- polar orthorhombic (space group No. 29) HfO₂ co-substituted with Gd (6.25% of cation sites) and Ce (3.12% of cation sites) plus compensating O-site vacancies (1.56% of O sites), relaxed lattice parameters and positions (zero stress), one Hf₂₉Gd₂CeO₆₃ SQS, no configurational averaging: DFT-PBEsol (remark: not checked against measurements) Hill bulk modulus 210 GPa, Hill shear modulus 100 GPa
- polar orthorhombic (Pca21) HfO₂ with In on 18.8% of the cation sites and compensating vacancies on 4.69% of the O sites, relaxed lattice parameters and positions (zero stress), one Hf₂₆In₆O₆₁ SQS, no configurational averaging: DFT-HSE06 (remark: not checked against measurements; the polar phase is strongly distorted) Hill bulk modulus 195 GPa, Hill shear modulus 83 GPa